HfZrSiO6 [I4mm] by DFT-PBEsol → effective mass of electrons 0.27 m0
RbTlSc2Se4 [P-6m2] by HSEsol → effective mass of electrons 0.69 m0
Cs2AuI3Br2 [P-1] by DFT-r2SCAN (remark: doubtful) → effective mass of electrons 0.11 m0
InGaAl5P7 [R3m], -1% (0001) biaxial strain by DFT-r2SCAN → effective mass of electrons 0.33 m0
Sn2Mg2SeTe3 [P3m1] by vdW-DF-C09 (remark: doubtful: the gap is so narrow that the bands may be inverted) → effective mass of electrons 0.41 m0
Mg3TeSe2 [Immm] by GLLB-SC (remark: doubtful) → effective mass of electrons 0.31 m0
CsBe4As3 [P4/mmm], -1.5% axial strain in the [001] direction by DFT-PBEsol → effective mass of electrons 0.34 m0
alpha-UCdO4 by optB88-vdW (remark: doubtful) → effective mass of electrons 4.05 m0
C6H6Br2As2O [P-1] by SOGGA11 (remark: doubtful) → effective mass of electrons 2.16 m0
ScY6GaN8 [P3m1] by DFT-r2SCAN (remark: doubtful) → effective mass of electrons 0.53 m0
GeBi2Te4 [R-3m], -1% (10-10) biaxial strain by DFT-HSE06 → effective mass of electrons 0.12 m0
CsHgTlCl6 [P312], +3% axial strain in the [11-20] direction by DFT-HSE06 → effective mass of electrons 0.84 m0
ZrPtSnSe6 [P3m1] by MGGAC (remark: doubtful: the gap is so narrow that the bands may be inverted) → effective mass of electrons 0.50 m0
CaOF [C2/m], +3.6% biaxial strain in the (001) plane, other dimensions held by DFT-PBEsol → effective mass of electrons 1.17 m0
C6N6O3 [P2_1], under 4 GPa by HISS → effective mass of electrons 1.89 m0
KCdGeO3F [P-6m2] by LAK → effective mass of electrons 0.33 m0
Pd2SnS6 [C2/m], on the lattice of Pd2GeS6 by r2SCAN+D3(BJ) → effective mass of electrons 0.67 m0
Cs3KF4 [R3m] by AM05 → effective mass of electrons 0.45 m0
BaMgS2 [Pmmn] by DFT-r2SCAN → effective mass of electrons 0.49 m0
Ca2AgCuS2F2 [P-4m2] by DFT-r2SCAN → effective mass of electrons 0.38 m0
Ba3Sc4O9 [R3], fixed Sr3Sc4O9 cell by HLE16 → effective mass of electrons 0.99 m0
PbHg2S2Se [C2] by AK13 → effective mass of electrons 0.56 m0
LiScBi2O6 [R3] by DFT-r2SCAN → effective mass of electrons 0.52 m0
InGa5AsP5 [P3m1] by DFT-r2SCAN → effective mass of electrons 0.18 m0